First-principles data

Calculations on La3Mn2Ga3O12 [R3] with r²SCAN yield a ρ of 6.81 g/cm^3, an energy relative to competing phases of 71 meV per atom and a cohesive energy E$_{c}$ of 5.74 eV atom⁻¹.